DFT results

1. SiH3N(CH3)2* → N(CH3)2* + SiH3* on Si-terminated Mo3Si(110) with 8.9 preadsorbed Si atoms/nm², 1.35 nm² of surface per periodic cell: RPBE//rev-vdW-DF2 (remark: the reactant is unbound in this method, so this means little) activation energy from the adsorbed reactant 0.14 eV
2. In-Ga-O in the amorphous phase (In:Ga at. ratio 1:2), Ga atom (bonded to 4 O; 2.87 Å from the defect) at an O vacancy holding one H (charge -1; as H on metal; the missing O was bonded to 3 Ga; nearest metals Ga at 1.6 Å, In at 2.2 Å, Ga at 2.3 Å, Ga at 2.9 Å and Ga at 3.4 Å): LAK on r2SCAN geometries (remark: such values missed their lab check; a learned potential made the glass; metals trap two of the electrons, and in HSE06 such forms are almost never as stable as charge +1; the sign means little, as η is near 1) ⁷¹Ga NMR quadrupolar coupling parameter C_Q -14.8 MHz
3. reactant complex of the gas-phase abstraction Co(Me-amd)2 + CH3 → Co(CH3NC(CH2)NCH3)(Me-amd) + CH4, quintet; Me-amd: N,N'-dimethylacetamidinate: ωB97X-D3(BJ) interatomic distance R(C-H) for the bond cleaved during the reaction 1.10 Å, C-H Mayer bond order (bond broken by the reaction) 0.94, C-H internuclear distance for the bond formed in going from reactants to products 3.26 Å, Mayer bond order of the C–H bond formed in the reaction 0.00
4. (101) surface of α-cristobalite SiO2 with a single-silanol density of 4.9 nm⁻², etch step (*O)3Si(CH3) + Cl(g) → (*O)3Si(CH2•) + HCl(g) (Cl• taking H), computational cell spanning 1.63 nm² in the surface plane: HSE06-D3(BJ)//r2SCAN+rVV10 (remark: this method missed its lab check on barriers; semilocal DFT tends to lower or remove radicals' barriers; the product is barely a minimum) activation energy of the reverse reaction starting from the adsorbed products 0.05 eV
5. H at an interstitial site in amorphous In-Si oxide (In:Si = 5:1 at. ratio), structure 3, 155 atoms per cell, EF = EC, μ = ½E(H2): HSE06 (relaxed in HSE06) (remark: a learned potential made the glass; not checked against measurements) formation energy at the most stable site in charge state +1 -1.30 eV, formation energy at the most stable site in charge state -1 (hydride only at charge -1) 0.18 eV
6. clean m-WO3(001), ligand transfer O* + Hacac → O-H* + acac*, which hands acac to a top W atom (originally bonded to 5 O), simulation cell with a 1.08 nm² cross-section parallel to the surface: rev-vdW-DF2//r2SCAN+rVV10 (remark: not checked against measurements; its electronic state is in doubt; other bonds change too) product energy with respect to the separated reactants 2.44 eV
7. Ga-Zn-O in the amorphous phase (Ga:Zn at. ratio 1:5), Zn atom (bonded to 4 O; 2.81 Å from the defect) at an O vacancy holding one H (charge +1; as H on metal; the missing O was bonded to 1 Ga and 3 Zn; nearest metals Zn at 1.9 Å, Ga at 2.0 Å, Zn at 2.0 Å, Zn at 2.4 Å and Zn at 3.1 Å): DFT-r2SCAN (remark: such values missed their lab check; a learned potential made the glass) ⁶⁷Zn quadrupole coupling constant (C_Q) 16.8 MHz, EFG asymmetry parameter η 0.86
8. grain-boundary diffusion of Ni along the (10-12)[1-210] symmetric tilt boundary of hcp Ru: RPBE (remark: the same calculation in r2SCAN missed its lab check) diffusion activation energy along [1-210], including any defect formation 3.69 eV, diffusion activation energy along [10-1-1], including any defect formation 3.78 eV
9. bare monoclinic ZrO2(-111), surface Zr atom (bonded to 6 O and H; 1.3 Å below the adsorbate-free surface's top heavy atom) beside intact adsorbed trisilylamine, coverage 0.75 per nm²: PBEsol ΔSCF on r2SCAN+rVV10 geometries (remark: its lab check passed, but had no case like this; at best metastable, as a reacted form is lower; less sure for a transition metal in a compound) ΔBE(Zr 3d5/2) vs. the substrate peak -0.08 eV
10. aqueous oxidation of the Si-Si bond of SiH2-SiH2 in the ring SiH2(SiH2)4 (a cluster model of amorphous silicon) by peracetic acid, 3 extra explicit H2O, [etchant] = 1 M, multistep oxidation pathway: LC-ωPBE-D3(BJ)/SMD//B3LYP-D4 (remark: this method missed its lab check) ΔG‡ at 25 °C (maximum rise in G from the reactants or any prior minimum) 122.0 kJ/mol, log10 of the reaction rate per bond in 1/s from the Eyring equation at 25 °C with 1 M etchant -8.6
11. initially bare Pd(111), after adsorbing 3.8 F per nm², 0.79 nm² cell: rev-vdW-DF2//r2SCAN+rVV10 (remark: its electronic state is in doubt; r2SCAN+rVV10 missed its lab check on level shifts; r2SCAN+rVV10's magnetism here may be an artefact) φ 6.34 eV, work function change relative to the unmodified surface 0.84 eV
12. Co in place of Si at the (101) twin boundary in C54-phase TiSi2, coverage of 2.49 solute atoms per nm², with c the longest axis and a the shortest: PBEsol + Landauer transport (remark: the same calculation in r2SCAN missed its lab check on pure metals' clean boundaries; the functionals differ widely on the added resistance; what a magnetic solute adds depends strongly on the functional; the functionals differ on the solute's moment; may not be converged) AR_↑ 2.03 fΩ m², spin-down resistance-area product 2.34 fΩ m²
13. layered hexagonal phase of AlN with an iron cation fraction of 16.7%, constrained to stay flat, no applied stress, one SQS realization with cell contents Al40Fe8N48: r2SCAN+rVV10 (remark: an electronic state is unsure) average volume per cation 19.81 Å³, lattice parameter ratio c/a 1.253, total spin moment of the supercell, FM-initialized 38 μ_B
14. hexagonal germanium(IV) oxide, vacancy–Al defect pair (V_{O}–Al_{Ge}), most stable configuration of each charge state: DFT-r2SCAN (remark: the pair may not be bound; not checked against measurements) lowest eigenvalue of the elastic dipole tensor in charge state -1, with the Fermi level at the VBM (positive for lattice expansion) -4.8 eV, elastic dipole P_mid (intermediate eigenvalue, positive for outward expansion of the crystal), charge -1, EF = VBM -0.6 eV, most positive principal value of the elastic dipole tensor for charge state -1, Fermi level pinned at the VBM (positive for an expansive defect) 2.2 eV
15. O3≡Si• dangling bond near the SiO2/Si(110) interface, 4.3 Å into the amorphous SiO2 from interface 2, total charge 0, reaction: Si-H + HF → Si-F + H2: r2SCAN+rVV10 + transition-state theory with a kT/h prefactor (remark: one path at one site in one model; not checked against measurements) base-10 logarithm of the reverse rate constant (s⁻¹) including zero-point energy at 125 °C -20.1, base-10 logarithm of the reverse rate constant (s⁻¹) including zero-point energy at 400 °C -6.4
16. ordered Mg0.75Cd0.25Te (space group P-43m, cubic), Cr interstitial, ordered alloy: r2SCAN+rVV10 (remark: a lower state may be missing) number of unpaired spins in charge state +2 4, number of unpaired spins in charge state +1 5, number of unpaired spins in charge state 0 4, Cr site-projected magnetic moment inside the PAW augmentation sphere, defect charge +2 3.43 μ_B, Cr site-projected magnetic moment inside the PAW augmentation sphere, defect charge +1 3.77 μ_B, Cr site-projected magnetic moment inside the PAW augmentation sphere, defect charge 0 3.62 μ_B